Simulation summary

## Ca₅MgAg₄ [P4/mmm]
r2SCAN results
average Bader volume of Ca: 15.7 Å3
average Bader volume of Mg: 40.5 Å3
average Bader volume of Ag: 35.8 Å3

## Sr₂Zn₃AlGe₄ [P4̄m2]
r2SCAN results
remark: metallic, and in good metals electrons carry most of the heat
bulk-to-shear modulus ratio: 1.80
speed of sound (longitudinal): 4.48 km s⁻¹
shear wave velocity: 2.53 km s⁻¹
Debye velocity: 2.82 km s⁻¹
Debye temperature θD: 306 K
minimal lattice thermal conductivity (k_min): 0.71 W/m·K

## Sc2AuGa [P4/mmm]
r2SCAN results
R(450 nm): 45 %
R(550 nm): 51 %
R(633 nm): 54 %
R(650 nm): 55 %

## EuBe₃O₄ [P6̄2c]
r2SCAN results
formation energy relative to the convex hull: 25 meV per atom
cohesive energy per atom: 6.08 eV/atom
ρ_calc: 5.00 g/cm^3

## Ag₃F₄ [P6₃/m]
r2SCAN results
average spin moment per Ag atom including induced moments: 0.30 μB

## ordered Hf₀.₅Ti₀.₅Si₂ [Amm2]
r2SCAN results
elastic stiffness constant C11: 315 GPa
elastic stiffness constant C12: 95.0 GPa
elastic stiffness constant C13: 68.2 GPa
elastic stiffness constant C22: 271 GPa
elastic stiffness constant C23: 74.4 GPa
elastic stiffness constant C33: 189 GPa

## Y₃RhPt₂ZnSn₂ [Amm2]
r2SCAN results
ρλ figure of merit along the worst transport axis: 27.0 ×10⁻¹⁶ Ω m²

## beta-LiErO₂
r2SCAN results
average Bader volume of Li: 3.4 Å3
average Bader volume of Er: 12.8 Å3
average Bader volume of O: 16.8 Å3

## ZnSn [P6₃/mmc]
r2SCAN results
density of states at the Fermi level with spin-orbit coupling: 0.38 per eV per atom

## Li₂MnV(PO₄)₂(OH)₂ [P1̄]
r2SCAN+U results
per-atom electron population of the occupied Mn(3d) states: 4.9
centroid of the occupied Mn 3d PDOS (E_VBM = 0): -4.13 eV
per-atom electron population of the occupied V(3d) states: 3.0
centroid of the occupied V 3d PDOS (E_VBM = 0): -2.07 eV
per-atom electron population of the occupied H(1s) states: 0.3
centroid of the occupied H 1s PDOS (E_VBM = 0): -7.20 eV

## AgPSe₄ [C2/c]
r2SCAN+SOC results
SOC-induced valence-band spin splitting: 0.00 meV
k-linear spin-splitting coefficient of the valence band: 0.00 eV Å
energy separation of the spin-split conduction bands: 0.00 meV
conduction-band spin-splitting coefficient α: 0.00 eV Å

## BiMnFeCmO₆ [P2₁]
r2SCAN+U results
total magnetization: 0.00 μB per formula unit

## Ni2Rh3Ir2 [P-1]
r2SCAN results
plasma frequency: 4.67 eV
rms electron group velocity at EF: 2.89 ×10⁵ m/s
product of electrical resistivity ρ and carrier mean free path λ: 7.36 ×10⁻¹⁶ Ω m²
plasma frequency along the direction where it is lowest: 4.23 eV
plasma frequency along the direction where it is highest: 4.99 eV
ρλ along the most favorable axis: 6.55 ×10⁻¹⁶ Ω m²

## La₂PtAl₆Si₄ [R3̄m]
r2SCAN results
per-atom electron population of the occupied Al(3p) states: 1.9
DOS-weighted average of E − EF over occupied Al 3p states: -4.30 eV
per-atom electron population of the occupied Si(3p) states: 3.1
DOS-weighted average of E − EF over occupied Si 3p states: -3.04 eV

## C₈H₈Br₂F₂ [P2₁/c]
r2SCAN+rVV10 results
elastic stiffness constant C11: 17.5 GPa
elastic stiffness constant C12: 9.1 GPa
elastic stiffness constant C13: 8.6 GPa
elastic stiffness constant C22: 18.0 GPa
elastic stiffness constant C23: 12.2 GPa
elastic stiffness constant C33: 11.5 GPa

## Sc2(SeO4)3 [P21/c]
r2SCAN results
Se–O nearest-neighbor distance: 1.63 Å
Sc–O nearest-neighbor distance: 2.06 Å

## Sc₅Ga₃ [C2/m]
r2SCAN results
plasma frequency: 1.59 eV
rms electron group velocity at EF: 1.55 ×10⁵ m/s
product of electrical resistivity ρ and carrier mean free path λ: 33.4 ×10⁻¹⁶ Ω m²
plasma frequency along the direction where it is lowest: 1.13 eV
plasma frequency along the direction where it is highest: 2.02 eV
ρλ along the most favorable axis: 22.1 ×10⁻¹⁶ Ω m²

## BaYAgSe₃ [Cmcm]
r2SCAN+rVV10 results
elastic stiffness constant C44: 15.1 GPa
elastic stiffness constant C55: 27.7 GPa
elastic stiffness constant C66: 38.4 GPa

## Ba4ZnTiTa2O12 [I41/amd]
r2SCAN results
E(VB) − E(VB−1): 0.00 eV

## PdIrTe₆ [R3̄]
r2SCAN+rVV10 results
electronic DOS at the Fermi energy: 0.49 per eV per atom

## Sr₂Rh₄SnGe₃ [P4̄m2]
r2SCAN results
Vzz(Sr): 2.13 ×10²¹ V/m²
ηQ(Sr): 0.30
magnitude of CQ(Sr): 15.7 MHz
Sr NQR frequency ν_NQR (highest line): 2.60 MHz
Vzz(Sn): -13.6 ×10²¹ V/m²
ηQ(Sn): 0.00

## Rb₃Tl₃GeO₈ [R3̄m]
r2SCAN+SOC results
SOC-induced valence-band spin splitting: 0.00 meV
k-linear spin-splitting coefficient of the valence band: 0.00 eV Å
energy separation of the spin-split conduction bands: 0.00 meV
conduction-band spin-splitting coefficient α: 0.00 eV Å

## Cd₂(HF₂)(PF₆)F₂ [P1̄]
r2SCAN results
average electron effective mass: 0.55 m₀

## Co2Al9 [P21/c]
r2SCAN results
ΔEf: -0.3 eV/atom
observed: formation enthalpy -330 kJ/mol, or -0.31 eV/atom